Simulation summary

Ti$_{2}$Ru$_{3}$Sb$_{2}$ (space group R3m, rhombohedral), (11-20) surface, film thickness 10.9 Å / HSE06 / calculated bandgap 0.29 eV
Co$_{3}$Ag$_{2}$Cu$_{2}$ (space group R3m, rhombohedral), (11-20) surface, film thickness 3.9 Å / PBEsol / avg. NN distance r$_{NN}$ 2.407 Å / film thickness measured between the outermost atomic centers 2.986 Å / shortest nearest-neighbor distance 2.099 Å
Cu$_{6}$MnWSe$_{8}$ (space group P-4m2, tetragonal), neutral selenium interstitial (Se$_{\mathrm{i}}$), 32-atom simulation cell, with respect to the elemental phases / vdW-DF2 (remark: doubtful: it includes the strain energy of another functional's geometry) / defect formation enthalpy ΔH$_{f}$ 2.18 eV
Sr3As2 (space group P-3m1), (0001) surface, 20.2 Å film / PBEsol+D3(BJ) / electron affinity (EA) 2.09 eV